Calculated properties

TASK predicts that a Si vacancy with added H near the interface of pseudomorphic Si0.75Ge0.25 on Si(001) (3.4 Å into the Si from interface 1) (remark: one site in one model; shallow levels aren't counted) has a stable defect charge at EF − EV = 0, with EV that of Si₀.₇₅Ge₀.₂₅ of 0.00 e and a stable charge state at the CBM of Si₀.₇₅Ge₀.₂₅ of -1 e.
HSE06 predicts that N on Si's site near the interface of SiO2 on Si0.75Ge0.25(001) strained to Si (2.4 Å into the Si0.75Ge0.25 from interface 1) (remark: one site in one model; shallow levels aren't counted; includes a wider rearrangement of the stack) has a stable defect charge at EF − EV = 0, with EV that of Si₀.₇₅Ge₀.₂₅ of 0.00 e and a stable charge state at the CBM of Si₀.₇₅Ge₀.₂₅ of -1 e.